First-principles data

- V4WIr5 in P4/mmm: r2SCAN ρλ figure of merit along the worst transport axis 10.7 ×10⁻¹⁶ Ω m², spin polarization of the current 3 %
- monoclinic Cr₃PdP₄ in Pm, #6: r2SCAN ρλ figure of merit along the worst transport axis 26.8 ×10⁻¹⁶ Ω m², spin polarization of the current -15 %
- orthorhombic CuCrVS₄ in Imma, #74: r2SCAN ρλ figure of merit along the worst transport axis 64.0 ×10⁻¹⁶ Ω m², spin polarization of the current 70 %
- orthorhombic CaAgGa₂ in Cmcm, #63: r2SCAN ρλ figure of merit along the worst transport axis 20.1 ×10⁻¹⁶ Ω m²
- AgCuSe3 in C2/c: r2SCAN ρλ figure of merit along the worst transport axis 52.4 ×10⁻¹⁶ Ω m²
- tetragonal CaSc₃Pt₄ in P4/mmm, #123: r2SCAN ρλ figure of merit along the worst transport axis 9.51 ×10⁻¹⁶ Ω m²
- orthorhombic Ca₃Zn₃Al₂ in Pnma, #62: r2SCAN ρλ figure of merit along the worst transport axis 29.4 ×10⁻¹⁶ Ω m²
- Y3RuPt2 in Cmmm: r2SCAN ρλ figure of merit along the worst transport axis 19.6 ×10⁻¹⁶ Ω m²
- rhombohedral Ca₄Pt₂Ag in R-3m, #166: r2SCAN ρλ figure of merit along the worst transport axis 25.6 ×10⁻¹⁶ Ω m²
- hexagonal Zr₅Bi₃S in P6₃/mcm, #193: r2SCAN ρλ figure of merit along the worst transport axis 37.9 ×10⁻¹⁶ Ω m²
- Mg3HfPt2 in Pmc21: r2SCAN ρλ figure of merit along the worst transport axis 30.7 ×10⁻¹⁶ Ω m²
- orthorhombic LaAg₂Zn₅ in Immm, #71: r2SCAN ρλ figure of merit along the worst transport axis 18.7 ×10⁻¹⁶ Ω m²
- tetragonal Cu₂Ag₇ in I4/mmm, #139: r2SCAN ρλ figure of merit along the worst transport axis 9.07 ×10⁻¹⁶ Ω m²
- orthorhombic Sr₂Pd₄Ga₃ in Cmce, #64: r2SCAN ρλ figure of merit along the worst transport axis 27.8 ×10⁻¹⁶ Ω m²
- hexagonal CaPtGa in P6₃/mmc, #194: r2SCAN ρλ figure of merit along the worst transport axis 14.4 ×10⁻¹⁶ Ω m²
- hexagonal Sc₃Zr₃MnAs₂ in P-62m, #189: r2SCAN ρλ figure of merit along the worst transport axis 59.5 ×10⁻¹⁶ Ω m², spin polarization of the current 4 %
- orthorhombic BiMgO₃ in Pnma, #62: r2SCAN ρλ figure of merit along the worst transport axis 155 ×10⁻¹⁶ Ω m²
- LaMgPdGe2 in I-4m2: r2SCAN ρλ figure of merit along the worst transport axis 24.5 ×10⁻¹⁶ Ω m²
- Mn6NiRh in P4/mmm: r2SCAN ρλ figure of merit along the worst transport axis 18.0 ×10⁻¹⁶ Ω m², spin polarization of the current -42 %
- monoclinic Sc₆Zr₃In in P2₁/m, #11: r2SCAN ρλ figure of merit along the worst transport axis 91.8 ×10⁻¹⁶ Ω m², spin polarization of the current -7 %
- hexagonal YRh₅ in P6/mmm, #191: r2SCAN ρλ figure of merit along the worst transport axis 8.67 ×10⁻¹⁶ Ω m²
- tetragonal ScZr₂Ru₅Si₂ in P4/mbm, #127: r2SCAN ρλ figure of merit along the worst transport axis 32.4 ×10⁻¹⁶ Ω m²
- orthorhombic Ti₂FeB₂ in Cmmm, #65: r2SCAN ρλ figure of merit along the worst transport axis 31.3 ×10⁻¹⁶ Ω m²
- tetragonal La₂BiN in P4/nmm, #129: r2SCAN+rVV10 ρλ figure of merit along the worst transport axis 371 ×10⁻¹⁶ Ω m²